DFT results

When an interstitial palladium atom (Pd_i) in B-Ta2O5 (space group C2/c) is calculated with HSE06 (remark: a lower state may be missing; less sure for a partly filled d or f shell; the host's gap is unsure; this method missed its lab check), the transition level above valence band (+4/+3) is 1.81 eV, the transition level below conduction band (+4/+3) is 2.95 eV, the transition level above valence band (+3/+2) is 2.06 eV, the transition level below conduction band (+3/+2) is 2.70 eV, the transition level above valence band (+2/+1) is 2.65 eV and the transition level below conduction band (+2/+1) is 2.11 eV.
When an interstitial Y impurity in hydrogenated silicon nitride dielectric (amorphous SiN:H, [H] = 20 at.%) (lowest-energy site per supercell, averaged over supercells) is calculated with r²SCAN (remark: not checked against measurements; the glass is a bond-switching model; the guest binds to a flaw of the glass in some cells), the transition level above valence band (+1/0) is 3.33 eV.
When substitutional vanadium in Si is calculated with DD-RSH-CAM (remark: not converged with the cell's size; less sure for a partly filled d or f shell; this method missed its lab check), the transition level above valence band (0/-1) is 0.51 eV and the transition level below conduction band (0/-1) is 0.57 eV.
We ran DD-RSH-CAM on Mg on Si's site in 3C-SiC (space group F-43m) and found that its transition level above valence band (+1/0) is 0.59 eV, its transition level below conduction band (+1/0) is 1.85 eV, its transition level above valence band (0/-1) is 1.08 eV, its transition level below conduction band (0/-1) is 1.36 eV, its transition level above valence band (-1/-2) is 1.42 eV and its transition level below conduction band (-1/-2) is 1.02 eV.
We ran rev-vdW-DF2 on intralayer Ti interstitial in free-standing monolayer 2H-MoSe2 (remark: the same atoms are lower as another defect; such values missed their lab check) and found that its transition level above valence band (+1/0) is -0.01 eV, its transition level below conduction band (+1/0) is 1.50 eV, its transition level relative to the vacuum level (+1/0) is -5.54 eV, its transition level above valence band (0/-1) is 1.56 eV, its transition level below conduction band (0/-1) is -0.06 eV and its transition level relative to the vacuum level (0/-1) is -3.98 eV.
We ran r²SCAN+rVV10 + spin-orbit coupling on V_Te + V_Te (adjacent, same plane) in freestanding 1L MoTe2 (2H phase) (remark: such values missed their lab check) and found that its transition level above valence band (+1/0) is -0.20 eV, its transition level below conduction band (+1/0) is 1.24 eV, its transition level relative to the vacuum level (+1/0) is -5.15 eV, its transition level above valence band (0/-1) is 0.57 eV, its transition level below conduction band (0/-1) is 0.47 eV and its transition level relative to the vacuum level (0/-1) is -4.38 eV.
We ran r²SCAN with HSE06 band edges on a phosphorus substitutional on oxygen (P_O) in cubic Y2O3 (remark: an unsure finite-size correction; the host's gap may be too narrow; this method missed its lab check) and found that its transition level above valence band (+5/+1) is 2.38 eV and its transition level below conduction band (+5/+1) is 3.27 eV.
We ran DD-RSH-CAM on an interstitial molybdenum atom (Mo_i) in monoclinic As2Se3 (space group P21/c) (remark: a lower state may be missing; less sure for a partly filled d or f shell; this method missed its lab check) and found that its transition level above valence band (+3/+2) is 0.80 eV, its transition level below conduction band (+3/+2) is 1.39 eV, its transition level above valence band (+2/0) is 0.99 eV and its transition level below conduction band (+2/0) is 1.20 eV.
When a palladium substitutional on copper (Pd_Cu) in Cu2O (space group Pn-3m) is calculated with r²SCAN with HSE06 band edges (remark: spin-orbit coupling matters here, and is left out; less sure for a partly filled d or f shell), the transition level above valence band (+1/0) is 0.73 eV, the transition level below conduction band (+1/0) is 1.31 eV, the transition level above valence band (0/-1) is 1.43 eV and the transition level below conduction band (0/-1) is 0.61 eV.
We ran DD-RSH-CAM on a strontium substitutional on silicon (Sr_Si) in zinc-blende Ge0.5Si0.5 (remark: not converged with the cell's size) and found that its transition level above valence band (+1/0) is 0.21 eV and its transition level below conduction band (+1/0) is 0.80 eV.
We ran r²SCAN on O on N's site next to interstitial H in wurtzite GaN (space group P63mc) (in its lowest form at each charge) (remark: the pair may not be bound; not checked against measurements) and found that its transition level above valence band (+2/0) is 1.49 eV, its pressure coefficient of the transition level's height above the valence band (+2/0) is -6 meV/GPa and its pressure coefficient of the transition level's depth below the conduction band (+2/0) is 42 meV/GPa.
When N on O's site in amorphous In-Ga-Zn oxide (In:Ga:Zn = 2:1:3) (at an O site originally bonded to In at 2.19 Å, In at 2.22 Å, In at 2.23 Å, In at 2.25 Å) is calculated with r²SCAN (remark: a learned potential made the glass; not checked against measurements, and a related check on crystals missed; one site in one model), the transition level above valence band (+1/-1) is 0.73 eV.